Simulation summary

In the lab, YVO4 (I41/amd) shows an optical gap of 4.0 eV (approximate absorption edge). HSE06 hybrid DFT gives scheelite-type yttrium orthovanadate a calculated lowest direct bandgap of 4.489 eV and a reciprocal of the direction-averaged inverse hole effective mass of 2.332 m_e. GW (G0W0@r2SCAN) gives Ca$_{3}$HfTiO$_{7}$ (I4mm) a calculated lowest direct bandgap of 4.128 eV. WC predicts that NaLiZnTe$_{2}$ (P3m1) (+3% biaxial strain in the (0001) plane) has a calculated lowest direct bandgap of 0.635 eV. PBEsol0 predicts that AgCuHgSnTe$_{4}$ (I$\bar{4}$) (+1.5% uniaxial strain along [100]) (remark: doubtful: the run may have ended in a false, metastable or unconverged electronic or spin state) has a calculated lowest direct bandgap of 0.202 eV. GW (G0W0@HSE06) predicts that PbCl2F (I4/mmm) has a calculated lowest direct bandgap of 3.368 eV. HSE12 gives MgCdZnS$_{3}$ (P6$_{3}$mc) a calculated lowest direct bandgap of 3.228 eV and a reciprocal of the direction-averaged inverse hole effective mass of 0.678 m_e. TASK predicts that Al4ZrGeS10 (Amm2) (-1% biaxial strain in the (100) plane) has a calculated lowest direct bandgap of 1.272 eV. rev-vdW-DF2 gives C$_{3}$H$_{6}$N$_{10}$Se$_{3}$ (P1) (at 2 GPa) a calculated lowest direct bandgap of 0.354 eV. HSEsol gives La$_{2}$AsPO$_{8}$ (I$\bar{4}$) (+2% uniaxial strain along [100]) a calculated lowest direct bandgap of 6.416 eV. B3LYP+SOC gives C$_{4}$H$_{9}$NO$_{2}$Se (P$\bar{1}$) a calculated lowest direct bandgap of 5.566 eV. HSEsol gives Ba$_{3}$CaSe$_{4}$ (P4/mmm) a calculated lowest direct bandgap of 2.660 eV. HSE06 hybrid DFT gives Pb3STe2 (Immm) (+3% biaxial strain in the (010) plane) a calculated lowest direct bandgap of 0.967 eV, a reciprocal of the direction-averaged inverse hole effective mass of 0.148 m_e, an energy difference ΔE with respect to the unstrained lattice of 20.02 meV atom⁻¹ and a mean biaxial stress (tension positive) of 3.137 GPa. r2SCAN+D4 predicts that C2Cl4N3P (Cmcm) (at 0.5 GPa) has a calculated lowest direct bandgap of 3.935 eV. As measured, Nb2O5 (orthorhombic, Pbam) has a band gap of 3.5 eV. DFT (PBEsol) predicts that R-niobia has a calculated lowest direct bandgap of 2.903 eV. DD-r2SCANH gives IrBiS (P2$_{1}$3) (-3.6% uniaxial strain along [001], other dimensions held) a calculated lowest direct bandgap of 1.550 eV. HSE06 hybrid DFT predicts that KNbO3 (Pm-3m) (+0.5% uniaxial strain along [001]) has a calculated lowest direct bandgap of 3.545 eV, a 50th-percentile optical transition energy of 7.234 eV, an energy difference ΔE with respect to the unstrained lattice of 0.315 meV atom⁻¹ and a uniaxial normal stress (compression negative) of 1.971 GPa.